DFT results

PBEsol gives Ag<sub>3</sub>Cd<sub>2</sub>BiO<sub>6</sub> (C2/m) ((010) plane strained biaxially by -3%, remaining dimensions unchanged) a density of states within about 0.4 eV of the Fermi energy of 0.211 states/eV per atom, a ΔE vs. the undeformed cell of 26.91 meV/atom and a mean in-plane stress σ<sub>∥</sub> (positive = tensile) of -9.960 GPa.

MACE-MPA-0 (machine-learned potential) gives ordered PtIn<sub>0.5</sub>Ga<sub>0.5</sub> (P4/mmm) an E<sub>f</sub> of -0.5 eV atom⁻¹.